Simulation summary

CdAgN (space group P63/mmc), keeping the AgZnN lattice / GGA-PBEsol / electronic DOS in a window of about ±0.2 eV centered on the Fermi energy 0.253 states/eV per atom
TiSiP2I2 (space group Pm), at 0.5 GPa / r²SCAN / electronic DOS in a window of about ±0.2 eV centered on the Fermi energy 0.243 states/eV per atom
Al4Ni3Pt (space group R3), uniaxially strained by +1% along [0001], zero transverse strain / AM05 / electronic DOS in a window of about ±0.2 eV centered on the Fermi energy 0.260 states/eV per atom
CdMgTe2 (space group R-3m) / LDA (VWN) (remark: doubtful) / electronic DOS in a window of about ±0.2 eV centered on the Fermi energy 0.224 states/eV per atom
Y2PdInSi4 (space group P4/mmm) / LAK / electronic DOS in a window of about ±0.2 eV centered on the Fermi energy 0.418 states/eV per atom
EuZn2Ge2 (space group P4/nmm), +1.5% biaxial strain in the (110) plane / GGA-PBEsol (remark: doubtful) / electronic DOS in a window of about ±0.2 eV centered on the Fermi energy 0.457 states/eV per atom / DOS spin polarization near E_F 53.73 %
NbSi4C5 (space group I-4m2), under uniaxial strain of +0.5% in the [001] direction / GGA-PBE / electronic DOS in a window of about ±0.2 eV centered on the Fermi energy 0.307 states/eV per atom / strain energy 0.226 meV per atom / uniaxial stress (tension positive) 1.346 GPa
PbGe (space group R-3m) / r2SCAN+rVV10 / electronic DOS in a window of about ±0.2 eV centered on the Fermi energy 0.535 states/eV per atom / Fermi velocity averaged over the Fermi surface 7.719 10⁵ m/s